{"compound": "T-phase (P42/nmc) ZrO2 (101) film with 6 layers of metal ions and vacuum on both sides", "system": "indexed on a 3.6 × 3.6 × 5.2 Å cell, with 2 H2O taken up on each face, doped with 2 Y for Zr and 1 O vacancy per 45 Å² cell, dopants in the outermost cation layer", "method": "r2SCAN+rVV10", "remark": "not checked against measurements", "mean change on doping in the bond vectors of cation layer 1, counted from the face near the dopants [angstrom]": 0.38, "mean change on doping in the bond vectors of cation layer 2, counted from the face near the dopants [angstrom]": 0.14, "mean change on doping in the bond vectors of cation layer 3, counted from the face near the dopants [angstrom]": 0.06, "mean change on doping in the bond vectors of cation layer 4, counted from the face near the dopants [angstrom]": 0.02, "mean change on doping in the bond vectors of cation layer 5, counted from the face near the dopants [angstrom]": 0.01, "mean change on doping in the bond vectors of cation layer 6, counted from the face near the dopants [angstrom]": 0.00}
{"compound": "vacuum-separated ZrO2 (-111) slab containing 6 cation layers and constructed from the monoclinic structure (space group P21/c)", "system": "bare, doped with 1 Sr for Zr and 1 O vacancy per 44 Å² cell, dopants in the middle layers", "method": "r2SCAN+rVV10", "remark": "not checked against measurements", "average bond-vector distortion on doping, cation layer 1 from the surface, two-face average [angstrom]": 0.07, "average bond-vector distortion on doping, cation layer 2 from the surface, two-face average [angstrom]": 0.10, "average bond-vector distortion on doping, cation layer 3 from the surface, two-face average [angstrom]": 0.35}
{"compound": "free-standing ZrO2 slab (parent phase: polar orthorhombic Pca21, orientation: (111), cation layers: 6)", "system": "polar axis c, with 1 × (OH⁻ added on the positive face and H⁺ added on the negative face), doped with 2 N for O and 1 O vacancy per 46 Å² cell, dopants in the outermost cation layer at the polarization's negative face", "method": "r2SCAN+rVV10", "remark": "not checked against measurements; includes a lasting rearrangement of the host", "mean doping-induced bond-vector change in cation layer 1 from the positive polar face [angstrom]": 0.01, "mean doping-induced bond-vector change in cation layer 2 from the positive polar face [angstrom]": 0.01, "mean doping-induced bond-vector change in cation layer 3 from the positive polar face [angstrom]": 0.01, "mean doping-induced bond-vector change in cation layer 4 from the positive polar face [angstrom]": 0.02, "mean doping-induced bond-vector change in cation layer 5 from the positive polar face [angstrom]": 0.10, "mean doping-induced bond-vector change in cation layer 6 from the positive polar face [angstrom]": 0.55}
{"compound": "free-standing Hf0.5Zr0.5O2 slab (parent phase: polar orthorhombic Pca21, orientation: (001), cation layers: 6)", "system": "polar axis c, Hf and Zr in alternate planes, 1×2 cell, with 2 × (OH⁻ added on the positive face and H⁺ added on the negative face), doped with 1 N for O and 1 F for O per 53 Å² cell, dopants in the outermost cation layer at the polarization's positive face", "method": "r2SCAN+rVV10", "remark": "not checked against measurements; includes a lasting rearrangement of the host", "mean doping-induced bond-vector change in cation layer 1 from the positive polar face [angstrom]": 0.07, "mean doping-induced bond-vector change in cation layer 2 from the positive polar face [angstrom]": 0.03, "mean doping-induced bond-vector change in cation layer 3 from the positive polar face [angstrom]": 0.01, "mean doping-induced bond-vector change in cation layer 4 from the positive polar face [angstrom]": 0.01, "mean doping-induced bond-vector change in cation layer 5 from the positive polar face [angstrom]": 0.00, "mean doping-induced bond-vector change in cation layer 6 from the positive polar face [angstrom]": 0.00}
{"compound": "vacuum-separated Hf0.5Zr0.5O2 (111) slab containing 6 cation layers and constructed from the monoclinic structure (space group P21/c)", "system": "Hf and Zr in alternate planes, bare, doped with 1 La for Hf and 1 interstitial H per 49 Å² cell, dopants in the second cation layer", "method": "r2SCAN+rVV10", "remark": "not checked against measurements", "mean change on doping in the bond vectors of cation layer 1, counted from the face near the dopants [angstrom]": 0.41, "mean change on doping in the bond vectors of cation layer 2, counted from the face near the dopants [angstrom]": 0.35, "mean change on doping in the bond vectors of cation layer 3, counted from the face near the dopants [angstrom]": 0.08, "mean change on doping in the bond vectors of cation layer 4, counted from the face near the dopants [angstrom]": 0.03, "mean change on doping in the bond vectors of cation layer 5, counted from the face near the dopants [angstrom]": 0.01, "mean change on doping in the bond vectors of cation layer 6, counted from the face near the dopants [angstrom]": 0.00}
{"compound": "a free-standing (101) film of 6 cation layers cut from tetragonal (P42/nmc) ZrO2", "system": "indexed on a 3.6 × 3.6 × 5.2 Å cell, bare, doped with 2 Ga for Zr and 1 O vacancy per 45 Å² cell, dopants in the second cation layer", "method": "r2SCAN+rVV10", "remark": "not checked against measurements", "mean change on doping in the bond vectors of cation layer 1, counted from the face near the dopants [angstrom]": 0.64, "mean change on doping in the bond vectors of cation layer 2, counted from the face near the dopants [angstrom]": 0.52, "mean change on doping in the bond vectors of cation layer 3, counted from the face near the dopants [angstrom]": 0.17, "mean change on doping in the bond vectors of cation layer 4, counted from the face near the dopants [angstrom]": 0.05, "mean change on doping in the bond vectors of cation layer 5, counted from the face near the dopants [angstrom]": 0.03, "mean change on doping in the bond vectors of cation layer 6, counted from the face near the dopants [angstrom]": 0.06}
{"compound": "free-standing HfO2 slab (parent phase: polar orthorhombic Pca21, orientation: (001), cation layers: 6)", "system": "polar axis c, 1×2 cell, with 2 × (OH⁻ added on the positive face and H⁺ added on the negative face), doped with 1 Ta for Hf and 1 N for O per 52 Å² cell, dopants in the outermost cation layer at the polarization's negative face", "method": "r2SCAN+rVV10", "remark": "not checked against measurements", "mean doping-induced bond-vector change in cation layer 1 from the positive polar face [angstrom]": 0.00, "mean doping-induced bond-vector change in cation layer 2 from the positive polar face [angstrom]": 0.00, "mean doping-induced bond-vector change in cation layer 3 from the positive polar face [angstrom]": 0.00, "mean doping-induced bond-vector change in cation layer 4 from the positive polar face [angstrom]": 0.01, "mean doping-induced bond-vector change in cation layer 5 from the positive polar face [angstrom]": 0.05, "mean doping-induced bond-vector change in cation layer 6 from the positive polar face [angstrom]": 0.12}
{"compound": "vacuum-separated HfO2 (-111) slab containing 6 cation layers and constructed from the monoclinic structure (space group P21/c)", "system": "bare, doped with 2 Nd for Hf and 1 O vacancy per 44 Å² cell, dopants in the second cation layer", "method": "r2SCAN+rVV10", "remark": "not checked against measurements; includes a move of the O vacancy to the surface", "mean change on doping in the bond vectors of cation layer 1, counted from the face near the dopants [angstrom]": 0.80, "mean change on doping in the bond vectors of cation layer 2, counted from the face near the dopants [angstrom]": 0.61, "mean change on doping in the bond vectors of cation layer 3, counted from the face near the dopants [angstrom]": 0.20, "mean change on doping in the bond vectors of cation layer 4, counted from the face near the dopants [angstrom]": 0.09, "mean change on doping in the bond vectors of cation layer 5, counted from the face near the dopants [angstrom]": 0.04, "mean change on doping in the bond vectors of cation layer 6, counted from the face near the dopants [angstrom]": 0.03}